First-principles data

formula; space group; functional; result
trigonal NaIrTl₂H₆; P3̄m1; r²SCAN; "average Bader charge of Na 0.85 e; average Bader charge of Ir 0.07 e; average Bader charge of Tl 0.54 e; average Bader charge of H -0.33 e"
orthorhombic Sr₇Ge₆; Pnma; r²SCAN; "average Bader charge of Sr 1.32 e; average Bader charge of Ge -1.53 e"
Na3BiV2O8; P21/c; r²SCAN; "average Bader charge of Na 0.89 e; average Bader charge of Bi 2.07 e; average Bader charge of V 2.24 e; average Bader charge of O -1.15 e"
RbP15; P-1; r²SCAN+rVV10; "average Bader charge of Rb 0.81 e; average Bader charge of P -0.05 e"